DFT results

[PBEsol on HSE06 geometries] Ge (germanium), H_i, at the measured lattice, charge 0, spin 1/2, about D3d symmetry, nucleus: Ge with 4 Ge at 2.45 Å, 4.02 Å from the atom with the most spin, mean of 12 alike (remark: this charge is never the stable one; probably depends on the cell's size; the isotropic part lacks core polarization): isotropic ⁷³Ge hyperfine constant = -8.05 MHz, anisotropic ⁷³Ge hyperfine coupling constant b (A∥ = a + 2b) = 0.02 MHz
[DD-PBE0 on HSE06 geometries] rutile GeO2 (P42/mnm), Si on Ge's site next to a vacancy of Ge, charge -3, spin 1/2, about C1 symmetry, nucleus: Ge with 6 O at 1.85 to 1.96 Å, 3.66 Å from the atom with the most spin (remark: the isotropic part lacks core polarization): isotropic ⁷³Ge hyperfine constant = 1.31 MHz, anisotropic ⁷³Ge hyperfine coupling constant b (A∥ = a + 2b) = -0.04 MHz